compound	space group	case	theory	cell volume per atom [Å^3/atom]
Ni8GeSi7	Cm	-0.8% biaxial strain in the (001) plane	r2SCAN	12.0